Simulation summary

Compound	Symmetry	Case	Functional	589 nm reflectivity [%]	n(589 nm)	Optical extinction coefficient at a wavelength of 589 nm	n(193 nm)	Optical extinction coefficient at a wavelength of 193 nm
H4PdO2I2	Pmna, no. 53	at 2.5 GPa	TASK	20.11	2.552	0.401	2.082	0.129